DFT results

Crystal; Case; Functional; Remark; Result
amorphous SiO₂ surface with an OH density of 4.1 nm⁻²; inhibitor layer of butylamine (bound by BuNH2 + OH* → C4H10N* + H2O), 1.45 nm² cell; ωB97M-V//r2SCAN+rVV10; "r2SCAN+rVV10 missed its lab check on layers' densities and losses; one patch of a glass that a learned potential made; the full layer is unfavourable at 200 °C and 100 Pa; the slab has a lower form; this layer may not form"; saturation coverage (until sites run out or further molecules gain over 0.6 eV less than the first) 3.4 molecules per nm²
Ru(0001)-(2×2)-O (0.25 ML, hcp sites); inhibitor layer of aniline (bound by aniline → C6H6N* + ½ H2), 1.76 nm² cell; rev-vdW-DF2//r2SCAN+rVV10; r2SCAN+rVV10 missed its lab check on layers' densities and losses; saturation coverage (until sites run out or further molecules gain over 0.6 eV less than the first) 4.0 molecules per nm²
bare TiN(100) surface; inhibitor layer of hexafluoroacetylacetone (enol) (bound by Hhfac → C5HO2F6* + ½ H2), 1.78 nm² cell; RPBE//r2SCAN+rVV10; "r2SCAN+rVV10 missed its lab check on layers' densities and losses; its electronic state is in doubt; the full layer is bonded otherwise than a lone molecule"; saturation coverage (until sites run out or further molecules gain over 2.0 eV less than the first) 2.8 molecules per nm²
clean W(110) surface; inhibitor layer of bis(dimethylamino)dimethylsilane (bound by SiMe2(NMe2)2 → SiC4H12N* + C2H6N*), 1.48 nm² cell; optB88-vdW//r2SCAN+rVV10; r2SCAN+rVV10 missed its lab check on layers' densities and losses; saturation coverage (until sites run out or further molecules gain over 1.4 eV less than the first) 1.3 molecules per nm²
a-Si₃N₄ with 4.3 NH₂/nm² and 4.3 NH/nm²; inhibitor layer of ethanol (bound by EtOH → C2H5O* + H*, opening a bond of the surface), 1.16 nm² cell; HSE06-D3(BJ)//r2SCAN+rVV10; "r2SCAN+rVV10 missed its lab check on layers' densities and losses; one more molecule would fit; one patch of a glass that a learned potential made; sensitive to the site; the slab has a lower form; this layer may not form"; saturation coverage (until sites run out or further molecules gain over 1.0 eV less than the first) 1.7 molecules per nm²
bare Pt(111); inhibitor layer of 3-hexyne (bound by hexyne → C6H9* + ½ H2), 1.67 nm² cell; rev-vdW-DF2//r2SCAN+rVV10; r2SCAN+rVV10 missed its lab check on layers' densities and losses; saturation coverage (until sites run out or further molecules gain over 2.0 eV less than the first) 3.0 molecules per nm²
bare Cu(111); inhibitor layer of pinacolborane (bound by HBpin → BC6H12O2* + ½ H2), 1.48 nm² cell; rev-vdW-DF2//r2SCAN+rVV10; r2SCAN+rVV10 missed its lab check on layers' densities and losses; saturation coverage (until sites run out or further molecules gain over 0.5 eV less than the first) 2.7 molecules per nm²
amorphous Al₂O₃ surface with an OH density of 7.2 nm⁻²; inhibitor layer of benzotriazole (bound by benzotriazole + OH* → C6H4N3* + H2O), 1.11 nm² cell; rev-vdW-DF2//r2SCAN+rVV10; "r2SCAN+rVV10 missed its lab check on layers' densities and losses; one patch of a glass that a learned potential made; the slab has a lower form"; saturation coverage (until sites run out or further molecules gain over 0.8 eV less than the first) 3.6 molecules per nm²
clean Mo(110) surface; inhibitor layer of hexafluoroacetylacetone (enol) (bound by Hhfac → C5HO2F6* + ½ H2), 1.54 nm² cell; rev-vdW-DF2//r2SCAN+rVV10; r2SCAN+rVV10 missed its lab check on layers' densities and losses; saturation coverage (until sites run out or further molecules gain over 2.0 eV less than the first) 2.6 molecules per nm²
amorphous TiO2 with 4.1 OH per nm²; inhibitor layer of acetic acid (bound by AcOH + OH* → C2H3O2* + H2O), 1.46 nm² cell; ωB97M-V//r2SCAN+rVV10; "r2SCAN+rVV10 missed its lab check on layers' densities and losses; one patch of a glass that a learned potential made"; saturation coverage (until sites run out or further molecules gain over 1.0 eV less than the first) 4.1 molecules per nm²
amorphous HfO2 with 6.7 OH per nm²; inhibitor layer of acetylacetone (enol) (bound by Hacac + OH* → C5H7O2* + H2O), 1.19 nm² cell; r2SCAN+rVV10; "this method missed its lab check on layers' densities and losses; one patch of a glass that a learned potential made"; saturation coverage (until sites run out or further molecules gain over 1.1 eV less than the first) 3.3 molecules per nm²
bare NiAl(110) surface; inhibitor layer of aniline (bound by aniline → C6H6N* + ½ H2), 0.92 nm² cell; r2SCAN+rVV10; this method missed its lab check on layers' densities and losses; saturation coverage (until sites run out or further molecules gain over 0.5 eV less than the first) 4.3 molecules per nm²
amorphous WO₃ with 4.1 OH/nm² (model of the native oxide on W); inhibitor layer of butylphosphonic acid (bound by BuPO3H2 + OH* → PC4H10O3* + H2O), 1.46 nm² cell; rev-vdW-DF2//r2SCAN+rVV10; "r2SCAN+rVV10 missed its lab check on layers' densities and losses; one more molecule would fit; one patch of a glass that a learned potential made"; saturation coverage (until sites run out or further molecules gain over 0.6 eV less than the first) 1.4 molecules per nm²